Computed values

With HSE, we obtain for the (010) Sr3In4Ge2 surface [No. 12] (9.2 Å thick film) (remark: doubtful: it includes the strain energy of another functional's geometry) a surface energy of 0.71 J m⁻².

With BEEF-vdW, we obtain for Rh2P2SeS [No. 4] a ΔEf of -0.63 eV per atom.

With GGA-PBEsol, we obtain for a neutral In vacancy (next to 1 In, 2 S and 1 Se) in a sheet of In2SeS (32-atom cell) (remark: doubtful) a work function of 6.02 eV.

With PET-MAD-S 1.6 (machine-learned potential), we obtain for ordered Mo2.5W0.5Al4 [No. 38] (remark: doubtful: the cell and its end members may not have kept one structure) an enthalpy of mixing ΔH_mix from the I4/mmm end members W3Al4 and Mo3Al4 of -8.912 meV atom⁻¹.

With r2SCAN+rVV10, we obtain for Mn substituting for Cu (site 1 of 2) in Cu2InAlS3Se [P1] (1 in 8) a substitution energy of 0.28 eV.

Calculations on HfTaS2Se2 [No. 8] with optB88-vdW yield a DOS within ~0.2 eV of EF of 0.370 states/eV per atom.

Calculations on AgZnCdTlS4 [No. 82] with MACE-MPA-0 (machine-learned potential) yield an average volume per atom of 24.6 Å³/atom.

Calculations on Ir4Co5 [I4/mmm] with GGA-PBEsol yield a net magnetization of 0.63 μB/atom.